Computed values

Within r2SCAN+rVV10, CaSe(100)/hexagonal CdS(10-10) is found to have a work per unit area to separate the interface into two free surfaces of 0.498 J/m², a shortest distance across the interface of 2.81 Å and an interface dipole potential step ΔV of -1.42 eV.

IrO2(101)/ZnSb2O6(101), lattice match 2 was studied in r2SCAN+rVV10, where its shortest distance across the interface equals 1.89 Å and its interface dipole potential step ΔV equals -0.871 eV.

Within r2SCAN+rVV10 with HSE06 band edges, Nb5N6(10-10) deposited on SrSe(100), lattice match 2 (remark: this method failed a lab check: a barrier's change between two metals on one substrate) is found to have an n-type SBH of 0.373 eV and a p-type SBH of 2.57 eV.

Within r2SCAN+rVV10, Mo(110)/MoN(10-10) is found to have a work per unit area to separate the interface into two free surfaces of 4.63 J/m², a shortest distance across the interface of 2.14 Å and a work function of Mo minus that of MoN of 0.236 eV.

Within r2SCAN+rVV10, P4/nmm NdOCl(001) on P4/nmm Ba2OTe(001) is found to have a work per unit area to separate the interface into two free surfaces of 0.236 J/m², a shortest distance across the interface of 3.45 Å and an interface dipole potential step ΔV of 0.0380 eV.

Within r2SCAN+rVV10, Pt(111)/hexagonal MoTe2(0001) is found to have a shortest distance across the interface of 2.59 Å and an interface dipole potential step ΔV of 1.28 eV.

Within r2SCAN+rVV10 with HSE06 band edges, Al(100) deposited on SrMg2Sb2(10-11) (remark: this method failed a lab check: a barrier's change between two metals on one substrate) is found to have an n-type SBH of 0.824 eV and a p-type SBH of 0.471 eV.

the P2O5(100)/rhombohedral Al2O3(01-12) interface was studied in r2SCAN+rVV10 with HSE06 band edges, where its VBM of P2O5 relative to Al2O3 equals -3.42 eV and its CBM of P2O5 relative to Al2O3 equals -4.01 eV.

Within HSE06+SOC, ZnS0.1875Te0.8125/GaSb on InAs0.4375P0.5625(110) is found to have a VBM of ZnS0.1875Te0.8125 relative to GaSb of -1.06 eV, a calculated band gap of ZnS0.1875Te0.8125 of 1.85 eV and a calculated band gap of GaSb of 0.574 eV.

Within r2SCAN, Zn2Mn3Cr4SbSe3S5 (space group P31m) is found to have a volume of 18.2 Å³ per atom.

Within r2SCAN+rVV10, InAs(110)/MoO3(100), lattice match 2 is found to have a work per unit area to separate the interface into two free surfaces of 0.280 J/m², a shortest distance across the interface of 1.80 Å and an interface dipole potential step ΔV of -2.30 eV.

Within r2SCAN, Zr3BeB5 (space group P-62m) (partner: Mg(0001)) is found to have a r2SCAN work of adhesion to Mg(0001) of 3.39 J/m² and a Wad/W_coh with Mg(0001) (r2SCAN) of 2.77.

the interface between Zn and Ge(100) was studied in r2SCAN with HSE06 band edges, where its n-type SBH equals 0.654 eV and its p-type SBH equals -0.00169 eV.

Within r2SCAN+rVV10 with HSE06 band edges, the ZnSe(110)/GaP(110) interface is found to have a VBM of ZnSe relative to GaP of -0.480 eV and a CBM of ZnSe relative to GaP of -0.351 eV.

Within r2SCAN, the (110) surface of ZnBe3O4 (space group I-42m) is found to have a specific surface energy of 1.36 J/m².

The (1 1 0) facet of Mn2Ga5 (space group #127) was studied in r2SCAN, where its specific surface energy equals 1.08 J/m².